{"formula": "L10 FeNi", "sg": "P4/mmm", "xc": "PET-OMat-S (machine-learned potential)", "energy relative to the CsCl-type phase [meV atom⁻¹]": -143.9}
{"formula": "rock-salt TlCl", "sg": "Fm-3m", "xc": "RPBE", "remark": "doubtful: it includes the strain energy of another functional's geometry", "energy relative to the CsCl-type phase [meV atom⁻¹]": -92.51}